Calculated properties

formula, symmetry, case, functional, result
Cs2TiO3, Cmce, -, r2SCAN meta-GGA, ρ 4.41 g/cm3; energy above the convex hull of competing phases -33 meV per atom; energy of cohesion 5.05 eV/atom
Hf2AlMn2N5, R3m, -, r2SCAN meta-GGA, net spin moment 0.00 μ_B/atom
Al3InZnAs4Se, Cm, -, HSE06 hybrid DFT, calculated Eg 1.89 eV
defect pyrochlore Ru4Pb4O13, -, -, r2SCAN meta-GGA, site magnetic moment (max.) 1.06 μB; μ_0M_s 0.00 T; abs(P(EF)) 0.00 %; FM stabilisation energy against the most favourable competing order -131 meV per magnetic atom
BSe, P63/mmc, "carriers: holes, per-atom: 0.1", r2SCAN meta-GGA, r2SCAN-calculated critical temperature for superconductivity at a hole doping level of 0.1 per atom 2.3 K; r2SCAN superconducting transition temperature from anisotropic theory with 0.1 holes per atom 3.3 K; electron-phonon coupling strength calculated with r2SCAN at a hole concentration of 0.1 per atom 0.44; r2SCAN logarithmically averaged phonon energy ħω_log at a doping of 0.1 holes per atom 37.2 meV
Ba2HgTe3, Pnma, "temperature: 900, bands: hse06, carriers: holes, doping: 19", perturbation theory (r²SCAN), electronic relative permittivity εel provided to AMSET 7.5
Mg2CuSe6, Pnnm, -, r²SCAN+rVV10, "lowest intraband plasma frequency over all polarization directions 1.87 eV; max. eigenvalue of the ωp tensor 2.11 eV; intraband plasma frequency for a-axis polarisation 2.11 eV; b-axis plasma energy ħω_p 1.96 eV; ωp,c 1.87 eV; root-mean-square Fermi speed ⟨v_F²⟩^(1/2) 2.70 10⁵ m/s"
Ni3BiAg2O8, P4332, -, r²SCAN+U, volume 12.1 Å^3/atom
VCrCa2O6, P21/c, -, r²SCAN+U, site magnetic moment (max.) 2.28 μB; μ_0M_s 0.00 T; FM stabilisation energy against the most favourable competing order -34.4 meV per magnetic atom
GaReSi, P4/nmm, -, r2SCAN meta-GGA, ρ 11.56 g/cm3; energy above the convex hull of competing phases -43 meV per atom; energy of cohesion 5.34 eV/atom
Te8S, C2, -, r2SCAN meta-GGA, modulus of rigidity 10 GPa; modulus of elasticity 24 GPa
Ga3Al5O12, Cm, temperature: 300, Boltzmann equation in r²SCAN, direction-averaged lattice contribution to the thermal conductivity at 300 K from Boltzmann transport theory at the r2SCAN level 21.88 W/(m K); lattice thermal conductivity along the least conductive direction at 300 K (r2SCAN) 14.9 W/(m K); r2SCAN Boltzmann-transport lattice thermal conductivity anisotropy (highest/lowest direction) at 300 K 2.24; average phonon broadening relative to mode frequency at 300 K from the BTE with the r2SCAN functional 0.88 %; ratio of coherence conductivity κc to total lattice thermal conductivity κL at 300 K (BTE with the r2SCAN functional) 2.13 %